Computed values

- amorphous SiO2 with 4.1 OH per 100 Å² of surface, dicarbonyl(methylcyclopentadienyl)(nitrosyl)molybdenum adsorbed, simulation cell cross-section 1.45 nm²: transition-state theory on r²SCAN+rVV10 (remark: not checked against measurements; one patch of a glass that a learned potential made; the slab has a lower form) Arrhenius activation energy of molecular desorption (250 °C) 1.07 eV, log10 of the prefactor of molecular desorption in s⁻¹ (250 °C) 19.3, log10 of the rate constant of molecular desorption in s⁻¹ (150 °C) 6.5, log10 of the rate constant of molecular desorption in s⁻¹ (250 °C) 9.0, log10 of the rate constant of molecular desorption in s⁻¹ (350 °C) 10.6, log10 of the rate constant of molecular desorption in s⁻¹ (450 °C) 11.8